{"compound": "VCoSi", "space_group": "F-43m", "system": "(110) surface, 15.3 Å film", "method": "LDA", "workfunction [eV]": 4.7}
{"compound": "AlB4Ir4Zn", "space_group": "C2/m", "system": "(110)-oriented surface, 11.3 Å film", "method": "PBE", "workfunction [eV]": 4.9}
{"compound": "HfO4Zr", "space_group": "P2_1/c", "system": "(010)-oriented surface, 9.7 Å film", "method": "HSE06@PBE", "EA [eV]": 2.8}
{"compound": "MgO2Zn", "space_group": "R3m", "system": "(11-20)-oriented surface, 4.9 Å film", "method": "PET-OMAD-S (machine-learned potential)", "E_surf [J m-2]": 1.3}
{"compound": "α-GeSe", "space_group": "Pnma", "method": "LDA", "remark": "doubtful: it includes the strain energy of another functional's geometry", "E_f [eV per atom]": -0.2, "lab value": "formation enthalpy = -50.3 kJ/mol (298.15 K)"}
{"compound": "beta-CK2O3", "system": "neutral interstitial Cu, 36-atom cell", "method": "PBEsol", "remark": "doubtful: the result may have an error that comes from the set-up or the analysis", "maximum site-projected spin moment [μB]": 0.122}
{"compound": "S2Zr", "space_group": "Pca2_1", "system": "(100)-oriented surface, 12.8 Å film", "method": "r2SCAN", "EA [eV]": 2.9}
{"compound": "ReS5SeW2", "system": "2D slab", "method": "LDA", "remark": "doubtful", "DOS near EF (about ±0.4 eV) [states/eV per atom]": 0.393}
{"compound": "AsIn5P4", "space_group": "Imm2", "system": "(100)-oriented surface, 4.2 Å film", "method": "HSE06@PBE", "computed electronic band gap [eV]": 2.4}
{"compound": "bcc In", "system": "(001)-oriented surface, 17.2 Å film", "method": "PBE", "average nearest-neighbor distance [Å]": 3.266, "film thickness (nucleus to nucleus) [Å]": 14.90, "smallest interatomic separation [Å]": 3.246}
{"compound": "GeSi2Sn", "space_group": "P3m1", "system": "Ga dopant on a Si site (next to 3 Si and 1 Sn), 5.56% Ga", "method": "PBE", "DOS near EF (about ±0.4 eV) [states/eV per atom]": 0.114}
{"compound": "Au2O3", "space_group": "Fdd2", "system": "(010)-oriented surface, 6.4 Å film", "method": "HSE06@PBE", "computed minimum direct energy gap [eV]": 1.204}
{"compound": "SnSi2CGe2", "space_group": "Imm2", "system": "(100) surface, 3.8 Å film", "method": "PBEsol", "remark": "doubtful: it includes the strain energy of another functional's geometry", "E_surf [J m-2]": 0.9}
{"compound": "CsLuS2", "space_group": "R-3m", "system": "(11-20)-oriented surface, 8.1 Å film", "method": "PBE", "ionization potential [eV]": 4.2}
{"compound": "AlN3ScY", "space_group": "P3m1", "system": "neutral N monovacancy (next to 3 Al and 3 Y), 24-atom cell, from the pure elements", "method": "r2SCAN", "remark": "doubtful: it includes the strain energy of another functional's geometry", "defect formation energy [eV]": 3.8}
{"compound": "WMoGeSi3", "space_group": "Amm2", "system": "neutral W-on-Ge antisite, 36-atom cell", "method": "r2SCAN", "DOS near EF (about ±0.4 eV) [states/eV per atom]": 0.231}
{"compound": "delafossite CuO2Rh", "space_group": "R-3m", "system": "Pd dopant on a Rh site, 14.3% Pd", "method": "PBEsol", "remark": "doubtful: the moment doesn't fit the electron count, so bands are partly filled on this k-mesh", "computed energy of the lowest unoccupied state relative to the highest occupied state [eV]": 0.000}
{"compound": "tetragonal gamma-AlLiO2", "system": "(001)-oriented surface, 7.9 Å film", "method": "PBE", "average nearest-neighbor distance [Å]": 1.767, "film thickness (nucleus to nucleus) [Å]": 6.458, "smallest interatomic separation [Å]": 1.676}
{"compound": "Ga2N5Sc3", "space_group": "I4/mmm", "method": "r2SCAN", "computed electronic band gap [eV]": 0.8}
{"compound": "GeHfNiSi", "space_group": "P2_1/m", "system": "(010)-oriented surface, 7.3 Å film", "method": "PBEsol", "DOS near EF (about ±0.2 eV) [states/eV per atom]": 0.707}
{"compound": "Ge2HfO8Zr", "space_group": "I-4", "system": "neutral antisite Hf on the Ge sublattice (site 2 of 2), 24-atom cell", "method": "HSE06@PBE", "computed width of the largest electronic gap close to EF [eV]": 6.071, "computed energy of the lowest unoccupied state relative to the highest occupied state [eV]": 6.071}
{"compound": "CGeSi6Sn4", "space_group": "C2", "method": "PBE", "average volume per atom [Å^3/atom]": 23}
{"compound": "AlGa2P3", "space_group": "P3m1", "method": "PBEsol", "unit cell dimension a [Å]": 3.853, "c [Å]": 9.436}
{"compound": "Se4SnTi", "system": "2D slab", "method": "LDA", "workfunction [eV]": 6.0}